First-principles data

formula  case  theory  remark  result
O3 adsorbed on bare RuAl(110)  coverage 1.00 per nm², reacted: split into 3 × O (on Al and Ru), 2 O-O bonds opened  rev-vdW-DF2  -  closest bonding distance of adsorbate O to surface Ru 2.02 Å
CH3O/Ru(0001) with 1.9 EtCp nm⁻² preadsorbed  in-plane cell area 1.59 nm²  rev-vdW-DF2  -  shortest interfacial O–Ru bond, adsorbate O to surface Ru 2.19 Å; intramolecular C–H bond length of the adsorbed species 1.10 Å; intramolecular C–O bond length of the adsorbed species 1.42 Å
H2O on the bare RuO2(110) surface  associative (non-dissociative) adsorption at 0.85 nm⁻²  RPBE  the slab's magnetism is unchecked  closest bonding distance of adsorbate O to surface Ru 2.24 Å